Calculated properties

Calculations on CsHS in P21/m with DFT (PBEsol) yield a ΔHf of -0.82 eV/atom. As measured, CsHS (Pm-3m) has a formation enthalpy of -263 kJ/mol (298 K).